Simulation summary

amorphous HfAl2O5, Cr on Al's site, mean over sites by HSE06 hybrid DFT (remark: this method missed its lab check; a learned potential made the glass) → vertical (Franck–Condon) +3 → +2 transition level above the VBM 1.93 eV, vertical charge transition level below the CBM, charge +3 to +2 3.76 eV
O-Y glass (40 at.% Y, balance O), interstitial chlorine (Cl_{i}), site-averaged by HSE06 hybrid DFT (remark: this method missed its lab check; a learned potential made the glass; only 1 of 6 sites gave a value) → vertical (Franck–Condon) 0 → +1 transition level above the VBM -0.11 eV, vertical charge transition level below the CBM, charge 0 to +1 5.51 eV
O-La glass (40 at.% La, balance O), copper replacing lanthanum (CuLa), site-averaged by HSE06 hybrid DFT (remark: this method missed its lab check; a learned potential made the glass) → vertical (Franck–Condon) -2 → -1 transition level above the VBM 0.44 eV, vertical charge transition level below the CBM, charge -2 to -1 4.33 eV
amorphous Si3N4, Ni on Si's site, mean over sites by HSE06 hybrid DFT (remark: this method missed its lab check in oxides; a learned potential made the glass; only 1 of 6 sites gave a value) → vertical (Franck–Condon) 0 → +1 transition level above the VBM -0.15 eV, vertical charge transition level below the CBM, charge 0 to +1 4.26 eV, vertical (Franck–Condon) -1 → 0 transition level above the VBM -0.02 eV, vertical charge transition level below the CBM, charge -1 to 0 4.21 eV
amorphous WO3, interstitial H, mean over sites by HSE06 hybrid DFT (remark: this method missed its lab check; a learned potential made the glass; only 1 of 6 sites gave a value) → vertical (Franck–Condon) 0 → +1 transition level above the VBM 2.09 eV, vertical charge transition level below the CBM, charge 0 to +1 1.68 eV
Al-N glass (50 at.% N, balance Al), selenium replacing aluminum (SeAl), site-averaged by HSE06 hybrid DFT (remark: this method missed its lab check in oxides; a learned potential made the glass) → vertical (Franck–Condon) +2 → +1 transition level above the VBM 1.19 eV, vertical charge transition level below the CBM, charge +2 to +1 2.31 eV, vertical (Franck–Condon) +1 → 0 transition level above the VBM 3.32 eV, vertical charge transition level below the CBM, charge +1 to 0 0.19 eV
O-Sr-Ti glass (20 at.% Sr and 20 at.% Ti, balance O), vacancy on the oxygen site (VO), site-averaged by HSE06 hybrid DFT (remark: this method missed its lab check; a learned potential made the glass; only 2 of 6 sites gave a value) → vertical (Franck–Condon) -1 → 0 transition level above the VBM 3.19 eV, vertical charge transition level below the CBM, charge -1 to 0 1.71 eV
Al40O60 glass, bismuth substituting for aluminum, averaged over sites by HSE06 hybrid DFT (remark: this method missed its lab check; a learned potential made the glass; often inside a band) → vertical (Franck–Condon) +1 → +2 transition level above the VBM -0.20 eV
O-Hf-Si-N glass (18.2 at.% Hf, 18.2 at.% Si and 18.2 at.% N, balance O), selenium replacing oxygen (SeO), site-averaged by HSE06 hybrid DFT (remark: this method missed its lab check in oxides; a learned potential made the glass; often inside a band) → vertical (Franck–Condon) +1 → +2 transition level above the VBM -0.40 eV, vertical charge transition level below the CBM, charge +1 to +2 4.75 eV
O-Ti glass (33.3 at.% Ti, balance O), nickel replacing titanium (NiTi), site-averaged by HSE06 hybrid DFT (remark: this method missed its lab check; a learned potential made the glass) → vertical (Franck–Condon) -1 → -2 transition level above the VBM 2.88 eV, vertical charge transition level below the CBM, charge -1 to -2 1.36 eV
Si-N-O glass (40 at.% N and 20 at.% O, balance Si), cobalt replacing silicon (CoSi), site-averaged by HSE06 hybrid DFT (remark: this method missed its lab check in oxides; a learned potential made the glass) → vertical (Franck–Condon) +1 → 0 transition level above the VBM 1.40 eV, vertical charge transition level below the CBM, charge +1 to 0 3.38 eV, vertical (Franck–Condon) 0 → -1 transition level above the VBM 2.29 eV, vertical charge transition level below the CBM, charge 0 to -1 2.49 eV
O-Hf-Si glass (16.7 at.% Hf and 16.7 at.% Si, balance O), interstitial silver (Ag_{i}), site-averaged by HSE06 hybrid DFT (remark: this method missed its lab check; a learned potential made the glass; only 1 of 6 sites gave a value) → vertical (Franck–Condon) +3 → +2 transition level above the VBM 1.02 eV, vertical charge transition level below the CBM, charge +3 to +2 4.99 eV, vertical (Franck–Condon) +1 → 0 transition level above the VBM 5.51 eV, vertical charge transition level below the CBM, charge +1 to 0 0.42 eV
O-Zr glass (33.3 at.% Zr, balance O), interstitial chlorine (Cl_{i}), site-averaged by HSE06 hybrid DFT (remark: this method missed its lab check; a learned potential made the glass; only 2 of 6 sites gave a value) → vertical (Franck–Condon) 0 → +1 transition level above the VBM 0.00 eV
O-La-Si glass (18.2 at.% La and 18.2 at.% Si, balance O), interstitial copper (Cu_{i}), site-averaged by HSE06 hybrid DFT (remark: this method missed its lab check; a learned potential made the glass) → vertical (Franck–Condon) +2 → +1 transition level above the VBM 3.68 eV, vertical charge transition level below the CBM, charge +2 to +1 2.16 eV, vertical (Franck–Condon) 0 → +1 transition level above the VBM 2.67 eV, vertical charge transition level below the CBM, charge 0 to +1 3.16 eV, vertical (Franck–Condon) 0 → -1 transition level above the VBM 5.42 eV, vertical charge transition level below the CBM, charge 0 to -1 0.40 eV
amorphous Ta2O5, interstitial Ag, mean over sites by HSE06 hybrid DFT (remark: this method missed its lab check; a learned potential made the glass) → vertical (Franck–Condon) +2 → +1 transition level above the VBM 2.25 eV, vertical charge transition level below the CBM, charge +2 to +1 2.63 eV
O-Zr-Al glass (18.2 at.% Zr and 18.2 at.% Al, balance O), chromium replacing aluminum (CrAl), site-averaged by HSE06 hybrid DFT (remark: this method missed its lab check; a learned potential made the glass) → vertical (Franck–Condon) 0 → -1 transition level above the VBM 5.08 eV, vertical charge transition level below the CBM, charge 0 to -1 0.22 eV, vertical (Franck–Condon) -1 → 0 transition level above the VBM 2.10 eV, vertical charge transition level below the CBM, charge -1 to 0 3.18 eV
O-Hf glass (33.3 at.% Hf, balance O), rhodium replacing hafnium (RhHf), site-averaged by HSE06 hybrid DFT (remark: this method missed its lab check; a learned potential made the glass) → vertical (Franck–Condon) 0 → +1 transition level above the VBM 0.26 eV, vertical charge transition level below the CBM, charge 0 to +1 5.40 eV, vertical (Franck–Condon) 0 → -1 transition level above the VBM 2.94 eV, vertical charge transition level below the CBM, charge 0 to -1 2.72 eV